Within HSE06, Co4Pd5PtNi2 in P1 (P1 order with 25% unlike pairs) (remark: doubtful: it includes the strain energy of another functional's geometry) is found to have an E − E(P1 order, 40% unlike pairs) of -5.198 meV atom⁻¹.